{"compound": "trigonal TiSi2N4", "space_group": "#164", "method": "r²SCAN+rVV10", "volume [Å³ per atom]": 10.2}
{"compound": "monoclinic K6Bi2O", "space_group": "#15", "method": "r²SCAN+rVV10", "volume [Å³ per atom]": 34.1}
{"compound": "rhombohedral Ti2MoReRh2C3", "space_group": "#160", "method": "r2SCAN", "volume [Å³ per atom]": 11.6}
{"compound": "tetragonal NaLi2Ti2Ga3", "space_group": "#129", "system": "NSP calculation", "method": "r²SCAN+rVV10", "volume [Å³ per atom]": 19.1}
{"compound": "orthorhombic Ti8Sn15TeO48", "space_group": "#35", "method": "HSE06", "volume [Å³ per atom]": 11.5}
{"compound": "Cu23ZnAs7PoS32", "space_group": "Cm", "method": "HSE06", "volume [Å³ per atom]": 18.8}
{"compound": "beta-germanium diselenide", "space_group": "#14", "method": "HSE06+D3", "volume [Å³ per atom]": 27.7}
{"compound": "trigonal Na2SrBi3ReO13", "space_group": "#147", "method": "vdW-DF-cx", "volume [Å³ per atom]": 15.5}
{"compound": "tetragonal Zr3Ta2Ga3C", "space_group": "#123", "method": "r2SCAN", "volume [Å³ per atom]": 17.2}
{"compound": "ZrGe7O16", "space_group": "I-4", "method": "HSE06", "volume [Å³ per atom]": 18.0}
{"compound": "orthorhombic BaPd", "space_group": "#63", "method": "r2SCAN", "volume [Å³ per atom]": 30.6}
{"compound": "monoclinic Ba2ZrTiS6", "space_group": "#14", "method": "r²SCAN+rVV10", "volume [Å³ per atom]": 23.5}
{"compound": "monoclinic lead metavanadate (PbV2O6)", "space_group": "#15", "method": "r2SCAN", "volume [Å³ per atom]": 15.0}
{"compound": "YScN2", "space_group": "Pna21", "method": "r2SCAN", "volume [Å³ per atom]": 15.3}
{"compound": "Zn2GaSbN4", "space_group": "Pmn21", "method": "r2SCAN", "volume [Å³ per atom]": 12.5}
{"compound": "orthorhombic K2PdSb2", "space_group": "#63", "method": "r²SCAN+rVV10", "volume [Å³ per atom]": 33.9}
{"compound": "rhombohedral Ni2Cu3Al3", "space_group": "#166", "method": "r2SCAN", "volume [Å³ per atom]": 11.9}
{"compound": "trigonal Ta2AuN", "space_group": "#164", "method": "r2SCAN", "volume [Å³ per atom]": 14.6}
{"compound": "cubic Co2HfGe", "space_group": "#225", "method": "r2SCAN", "volume [Å³ per atom]": 13.5}
{"compound": "tetragonal LiMgAlP2", "space_group": "#115", "method": "r2SCAN", "volume [Å³ per atom]": 18.8}
{"compound": "orthorhombic ordered RuGe0.5Si0.5", "space_group": "#51", "method": "r2SCAN", "volume [Å³ per atom]": 13.0}
{"compound": "SmCoGe2", "space_group": "Immm", "method": "r2SCAN", "volume [Å³ per atom]": 17.9}
{"compound": "orthorhombic La3CSb", "space_group": "#65", "method": "r2SCAN", "volume [Å³ per atom]": 28.1}
{"compound": "cubic Sc3Al5O12", "space_group": "#230", "method": "r2SCAN", "volume [Å³ per atom]": 9.9}